Computed values

* Ge_Al in Al3Ta(110) (Al termination, depth 4.0 Å): rev-vdW-DF2 (remark: this method missed its lab check on pure metals) formation energy of substitutional Ge on the Al site (referenced to the elemental solids) 0.40 eV
* substitutional Ge at the Co site 0.7 Å below the Si-terminated CoSi2(111) surface, structural relaxation displaces germanium from the site: RPBE on rescaled rev-vdW-DF2 geometries (remark: the same calculation in rev-vdW-DF2 missed its lab check on pure metals; the thin clean slab is slightly more stable with its upper planes slid) Ge_Co defect formation energy (μ_Ge from solid Ge, μ_Co from ferromagnetic bulk Co) 1.14 eV, energy of segregation from the corresponding site 3.8 Å deep to this site (negative if favorable) -1.18 eV
* substitutional As at the Ti site 1.3 Å below the Al-terminated Al3Ti(110) surface, structural relaxation displaces arsenic from the site: BEEF-vdW on rescaled rev-vdW-DF2 geometries (remark: the same calculation in rev-vdW-DF2 missed its lab check on pure metals) substitutional incorporation energy (As source: gaseous AsH3 minus 3/2 H2, Ti sink: crystalline Ti) 1.07 eV, energy of segregation from the corresponding site 4.0 Å deep to this site (negative if favorable) -0.15 eV
* Si in place of one Ni atom 3.8 Å below the Ni-terminated δ-Ni2Si(100) surface, axes b < a < c, Si relaxes off the site: RPBE on rescaled rev-vdW-DF2 geometries (remark: the same calculation in rev-vdW-DF2 missed its lab check on pure metals; the clean slab may be magnetic; run without spin, though it may be magnetic; a host atom moved far off its site) Si_Ni defect formation energy (μ_Si from solid Si, μ_Ni from ferromagnetic bulk Ni) 0.73 eV
* Ag in place of one Si atom 4.1 Å below the Si-terminated NbSi2(10-12) surface: rev-vdW-DF2 (remark: this method missed its lab check on pure metals) formation energy of substitutional Ag on the Si site (referenced to the elemental solids) 2.38 eV
* substitutional Sb at a lattice site 2.3 Å below the stepped Mo(321) surface: RPBE on rescaled rev-vdW-DF2 geometries (remark: the same calculation in rev-vdW-DF2 missed its lab check on pure metals) substitutional incorporation energy (Sb source: gaseous SbH3 minus 3/2 H2, Mo sink: crystalline Mo) 0.12 eV, energy of segregation from the corresponding site 4.0 Å deep to this site (negative if favorable) 0.21 eV
* Br in place of one Ru atom 3.9 Å below the stepped Ru(10-15) surface: BEEF-vdW on rescaled rev-vdW-DF2 geometries (remark: the same calculation in rev-vdW-DF2 missed its lab check on pure metals) ΔE for host + HBr(g) → host with Br replacing one Ru + ½ H2(g) + Ru(s) 4.28 eV
* In_Si defect 3.0 Å beneath the Co/Si-terminated (100) surface of CoSi: rev-vdW-DF2 (remark: this method missed its lab check on pure metals; the clean slab may be magnetic) substitutional incorporation energy (In source: gaseous InH3 minus 3/2 H2, Si sink: crystalline Si) 0.43 eV